Calculated properties

orthorhombic Ca2Ga2O5 (calcium gallium oxide) (Ima2), Pb-for-Ga substitution (PbGa) (6-fold site), 1/8 substitution by DFT-HSE06 → calculated largest energy gap near the Fermi level 2.192 eV, calculated energy separation between the highest filled and lowest empty states 0.000 eV
monoclinic MgAu5Ag2 intermetallic (C2/m), neutral antisite Ag on the Mg sublattice (AgMg), 32-atom simulation cell by DFT (LDA) → mean density of states in a window of roughly ±0.4 eV centred on EF 0.292 states/eV per atom
MnFeGe (P31m), Al substituting for Ge (next to 6 Fe and 3 Mn), 1 in 9 by DFT-HSE06 (remark: doubtful: it relaxed to a cell whose proportions differ from the given one's by over 8%) → mean density of states in a window of roughly ±0.4 eV centred on EF 0.335 states/eV per atom, degree of spin polarisation around EF -8.69 %, net magnetic moment of the simulation cell (spin only) 57.6 μB, maximum local spin moment 4.030 μB
Zr4RuAlC2 (P-6m2), N substituting for C, 1 in 8 by DFT-r2SCAN → mean density of states in a window of roughly ±0.4 eV centred on EF 0.509 states/eV per atom
monoclinic Hf2Cu4Se5S (Pm) by DFT-HSE06 → calculated band-gap energy 1.23 eV
tetragonal Ga2Te5 (gallium telluride) (I4/m), Rh-for-Ga substitution (RhGa), 1/8 substitution by SCAN+rVV10 (remark: doubtful: it includes the strain energy of another functional's geometry) → substitutional energy 1.15 eV
NiAl2O4 (I41/amd), As substituting for Al, 1 in 8 by PBEsol+DMFT → largest paramagnetic-state d-shell local moment at long times 1.932 μB, largest instantaneous d-electron local moment 1.953 μB
rock-salt NaCl (Fm-3m), (001) surface, 14.0 Å film by HSE06@PBE → calculated smallest direct gap 6.398 eV [experiment: bulk NaCl (NaCl structure, Fm-3m): band gap = 8.5 eV (approximate value)]